Calculated properties

amorphous Si3N4 with surface densities of 4.3 NH2 and 4.3 NH per nm², HfCl4 adsorbed on a full inhibitor layer of benzoic acid (bound by PhCOOH + NH2* → C7H5O2* + NH3; 4.3 per nm²), 1.16 nm² surface unit cell; transition-state theory on ωB97M-V//r2SCAN+rVV10 (remark: not checked against measurements; one patch of a glass that a learned potential made; the slab has a lower form; with estimated vibrations); base-10 logarithm of the rate constant for desorption of the intact molecule in s⁻¹ at 150 °C: 12.0; base-10 logarithm of the rate constant for desorption of the intact molecule in s⁻¹ at 250 °C: 12.9
the reaction SiH4* + F* → SiH3* + HF* on Ru/Si-terminated CsCl-type RuSi(110); optB88-vdW//rev-vdW-DF2 (remark: not checked against measurements); ΔrE for separately adsorbed species: 0.97 eV
unmodified HfO2(001) in the monoclinic phase, ordered monolayer of the thiol C12H10S (R-SH → RS* + H*, R = biphenyl-4-yl, H* on a surface anion), coverage 2.53 molecules nm⁻², 2 per surface cell; optB88-vdW on rev-vdW-DF2 geometries (remark: this kind of calculation missed its lab check; such changes were mostly too negative; includes a rearrangement of the surface); ΔWF upon coating (vacuum-level offset, band bending not included): -0.57 eV
H3O⁺-mediated hydrolysis of the Si–C bond of the SiC or SiCO model cluster Si(CH2SiH3)(OH)2-CH2SiH3 in water, 1 M etchant, +3 explicit H2O, direct reaction, no adduct formed; DLPNO-CCSD(T)/CBS//B3LYP-D4 plus ωB97M-V/SMD solvation (remark: this method missed its lab check; no saddle was found, so a constrained structure stands in for it; probably too high, as the hydronium must stay beside the bond); Gibbs energy of the second transition state relative to the separated reactants (Si-O forms and Si-C breaks, 25 °C): 155.2 kJ/mol
(111) surface of silicon with every outermost atom terminated by a single hydrogen atom, etch step (*Si)GeH2(OH) + HCl(g) → *SiH + GeH2Cl(OH)(g) (HCl breaking the last Ge-Si back bond), 1.15 nm² supercell; HSE06-D3(BJ)//r2SCAN+rVV10 (remark: its k-points omit Γ, so the gap may be too wide); theoretical energy gap Eg of the thin slab with its surface states prior to the reaction: 1.85 eV; highest occupied level of the slab relative to the vacuum level before reaction: -5.58 eV; energy of the lowest unoccupied state of the initial slab, referenced to vacuum: -3.73 eV; theoretical gap between the highest occupied and lowest unoccupied levels of the thin slab at the TS, including surface states: 1.85 eV; theoretical thin-slab E_gap incl. surface states after reaction and desorption of any volatile product: 1.85 eV; top of the slab's occupied states relative to vacuum at the end of the step, with any evolved gas removed: -5.30 eV
ScAl7N8 [Cm], Mo on Al's site, an ordered alloy, on the 2a site with 4 N neighbours at a mean 1.91 Å, with the pure elements as reservoirs; r2SCAN with HSE06 band edges (remark: not checked against measurements); formation energy with the Fermi level at midgap: 3.97 eV; equilibrium charge state for a mid-gap Fermi level: 1 e
substitutional Cu on the Ni site of the Σ9(221)[1-10] symmetric tilt grain boundary in CsCl-type NiAl, areal solute density 1.35 atoms/nm²; RPBE (remark: not checked against measurements; a lower structure may exist); E_seg (best site, relative to the matching site in bulk NiAl, negative if bound): -0.32 eV
α-alumina, complex formed by an O interstitial and an O interstitial (O(i)–O(i)), charge +1, spin 1/2, about C1 symmetry, nucleus: Al with 6 O at 1.77 to 2.16 Å, 2.85 Å from the atom with the most spin; r2SCAN on HSE06 geometries (remark: the isotropic part lacks core polarization); a_iso(²⁷Al): -5.40 MHz; ²⁷Al anisotropic hyperfine constant b (A∥ = a + 2b): 0.87 MHz
Hf (hafnium) [P63/mmc, hexagonal], Cu(i) diffusion; RPBE on r2SCAN geometries (remark: not checked against measurements; a lower path may be missing; activation energies built on it missed their lab check); migration energy along [001]: 0.50 eV; upper limit on the migration energy for diffusion in all three dimensions: 0.50 eV
(2×1)-reconstructed Si0.5Ge0.5(100) surface with each dimer atom terminated by one fluorine atom, etch step (*Ge)(*GeF)(*Si)SiF + HF(g) → (*GeF)(*Si)SiF2 + *GeH (HF breaking the Si-Ge back bond), initial coordination shell of Si: F at 1.59 Å, Si at 2.35 Å, two Ge at 2.39 and 2.47 Å, rupture of the 2.39 Å bond, supercell area 1.22 nm²; transition-state theory on r2SCAN+rVV10 (remark: this method missed its lab check on barriers; one random arrangement of the alloy); log10 of the reaction rate per free site in s⁻¹ from the gas phase at 1 Torr and 25 °C: -12.6; log10 of the reaction rate per free site in s⁻¹ from the gas phase at 1 Torr and 250 °C: -5.9; log10 of the reaction rate per free site in s⁻¹ from the gas phase at 1 Torr and 600 °C: -2.2; log₁₀ of the surface reaction rate constant k (s⁻¹) from the adsorbed state at 25 °C: -11.9; log₁₀ of the surface reaction rate constant k (s⁻¹) from the adsorbed state at 250 °C: -1.5; log₁₀ of the surface reaction rate constant k (s⁻¹) from the adsorbed state at 600 °C: 4.1
SrNi2Ge (strontium nickel germanide) [P63/mmc, hexagonal], r2SCAN lattice parameters and atomic positions; GGA-PBEsol; resistivity–mean free path product for transport along a, constant-λ approximation: 7.42 ×10⁻¹⁶ Ω m²; (ρ₀λ)_c, constant mean free path: 76.6 ×10⁻¹⁶ Ω m²; ρ×λ figure of merit (constant mean free path, from the isotropic average of the conductivity tensor): 10.6 ×10⁻¹⁶ Ω m²
N DB (two Si backbonds) + H near the Si4O5N2/Si(001) interface, 3.7 Å into the a-Si4O5N2 from interface 2; r²SCAN (remark: one site in one model; a lower structure may be missing; not checked against measurements); defect passivation energy with chemical potentials set by H2 molecules (Fermi energy at Si midgap, negative if exothermic): -2.07 eV
SiO2 film on the Si(001) substrate, O vacancy (charge 0; 0.5 Å into the amorphous SiO2 from the interface; nearest its centre are Si at 1.3 Å, Si at 1.4 Å and O at 2.4 Å) in a stack; PBEsol on HSE06 geometries (remark: atoms' shifts narrowly missed their lab check; one small model of the interface); defect-induced initial-state Si 2p core-level shift for one atom 3.4 Å from the defect center: 0.07 eV; defect-induced initial-state O 1s binding-energy shift averaged over 2 atoms 3.7 Å from the defect center: 0.01 eV; defect-induced initial-state Si 2p binding-energy shift averaged over 2 atoms 3.7 Å from the defect center: 0.01 eV; defect-induced initial-state Si 2p core-level shift for one atom 3.8 Å from the defect center: 0.09 eV; defect-induced initial-state Si 2p core-level shift for one atom 4.0 Å from the defect center: 0.08 eV; defect-induced initial-state O 1s binding-energy shift averaged over 2 atoms 4.1 Å from the defect center: -0.01 eV
wurtzite GaN [P63mc], W on Ga's site, net spin 1 μB at charge +2 and 2 μB at charge +1; HSE06 + one-dimensional multiphonon theory (remark: other routes probably dominate; such values missed their lab check badly, and real capture can be far faster); electron capture cross-section σn at 300 K via direct multiphonon emission, defect charge q = +2 before capture: 1.3e-16 cm²; electron capture cross-section σn at 150 K via direct multiphonon emission, defect charge q = +2 before capture: 1.4e-16 cm²; electron capture cross-section σn at 450 K via direct multiphonon emission, defect charge q = +2 before capture: 1.8e-16 cm²; direct multiphonon electron capture coefficient at 300 K for the defect in charge state +2: 3.4e-09 cm³/s; Eσ for electron capture near 300 K, initial charge state q = +2: 0.01 eV
reaction TiCpCl3* + H* → TiCl3* + CpH* on Al-terminated Al3Ti(110); RPBE//rev-vdW-DF2 (remark: this method puts whole depositions too far uphill); ΔrE for separately adsorbed species: 0.13 eV
amorphous In-Ga-Zn oxide (In:Ga:Zn = 3:1:1), In atom (bonded to 6 O; 3.88 Å from the defect) at an O vacancy holding one H (charge +1; as H on metal; the missing O was bonded to 1 In and 3 Zn; nearest metals Zn at 2.0 Å, Zn at 2.1 Å, Zn at 2.4 Å, In at 2.5 Å and In at 3.0 Å); LAK on r2SCAN geometries (remark: such values missed their lab check, which had only other elements; a learned potential made the glass; the sign means little, as η is near 1); ¹¹⁵In nuclear quadrupole coupling constant (C_Q): -179 MHz